First-principles data

Crystal  Symmetry  Case  Functional  Remark  Electron affinity [eV]  experiment
(110)-oriented K4PtNiH4 surface  P4/mmm, #123  film thickness 8.5 Å  DFT (PBE)  -  2.1  -
MoW3Se6Te2  -  freestanding sheet  HSE06@PBE  doubtful  3.2  -
(110)-oriented GaSb surface  -  film thickness 4.3 Å  HSE06@PBE  -  3.6  electron affinity 4.06 eV (single crystal, (110) face, photoelectric threshold minus gap)
Al2B3N5  C2  (100) surface, 12.5 Å film  HSE06@PBE  -  1.6  -
(110)-oriented AlInGaPSb2 surface  C222_1, #20  film thickness 5.7 Å  DFT-LDA  -  3.9  -
2H-WTe2  -  freestanding sheet, 1L  vdW-DF-cx  -  3.8  -
(11-20)-oriented GaAlP2 surface  P3m1, #156  film thickness 3.8 Å  PBE+D3(BJ)  -  3.8  -
stishovite (SiO2)  -  (001) slab, film thickness 5.4 Å  DFT (PBE)  -  3.5  SiO2 (amorphous): electron affinity 0.9 eV (300 K, approximate)
(010)-oriented Zn2SiO4 surface  Pbam, #55  film thickness 14.0 Å  DFT (PBEsol)  -  3.7  -
3R-MoSe2  R3m, #160  freestanding sheet, 1L  DFT-LDA  -  3.9  -
rhombohedral BiI3  -  freestanding sheet, 3-layer  r²SCAN+D3(BJ)  -  3.9  -
(001)-oriented YSc2N3 surface  Immm, #71  film thickness 9.8 Å  r2SCAN meta-GGA  -  3.2  -
(010)-oriented Ge4S2SeTe surface  Cm, #8  film thickness 9.9 Å  DFT (PBEsol)  -  4.2  -
(11-20)-oriented Mg3SSeTe surface  P3m1, #156  film thickness 6.4 Å  HSE06@PBE  -  3.0  -
(11-20)-oriented MgZnO2 surface  P3m1, #156  film thickness 6.5 Å  DFT-LDA  -  3.9  -
(11-20)-oriented LiGaSe2 surface  R3m, #160  film thickness 8.1 Å  r²SCAN+D3(BJ)  -  4.3  -
GaAlSbAs  R3m  (11-20) surface, 4.2 Å film  HSEsol  -  3.5  -
(11-20)-oriented CdHgSSe surface  R3m, #160  film thickness 8.6 Å  HSE06 hybrid DFT  -  4.4  -
(100)-oriented HfZrO4 surface  I-4m2, #119  film thickness 6.0 Å  vdW-DF-C09  -  2.9  -
(100)-oriented InGaTe5 surface  I-4, #82  film thickness 11.9 Å  DFT (PBE)  -  3.8  -
AgCuI2  P3m1  (11-20) surface, 8.6 Å film  DFT (PBE)  -  3.0  -
VOCl  Pmmn, #59  freestanding sheet, 2-layer  r2SCAN meta-GGA  -  5.5  -
(100)-oriented GeSc2Te4 surface  I-4m2, #119  film thickness 5.9 Å  DFT (PBEsol)  -  4.4  -
Al2NP  R3m  (11-20) surface, 5.2 Å film  DFT (PBE)  -  4.4  -